| formula | space group | system | method | remark | result |
|---|---|---|---|---|---|
| Hg2Se3Zn | Cc, No. 9 | point defect Ag_i | r2SCAN+rVV10 | - | binding energy Eb of one inserted Ag atom -1.30 eV; ΔV_rel(Ag_i) 19.0 Å3; difference in total cell magnetic moment (with minus without one interstitial Ag atom) 0.00 μ_B |
| LiAlO2 | I-42d | (110) surface | r2SCAN | on (110), next to Al and O | r2SCAN H2* dissociation barrier 0.58 eV; ΔE‡_diss from H2(g) (r²SCAN) 0.308 eV; H2 dissociated-state energy with the fragments next to each other (r2SCAN meta-GGA) -1.34 eV; DFT-r2SCAN transition-state energy for bond cleavage in H2 0.31 eV |
| CaYb2O4 | Pnma | - | r2SCAN | - | elongation of the equilibrium crystal shape 1.13; flatness of the equilibrium crystal shape 1.13; area fraction of the dominant facet family in the Wulff shape 29 %; ⟨γ⟩_Wulff 1.244 J/m²; ΔEf (5 nm particle) -3.224 eV per atom; Wulff crystal sphericity 0.93 |
| BrErMoO4 | P-1, No. 2 | - | r2SCAN | - | heat of formation -2.7 eV per atom |